DFT results

Formula  Space group  Theory  V/N [Å³ per atom]
C10H8As3O6Nb  No. 5  HSE06+D3  14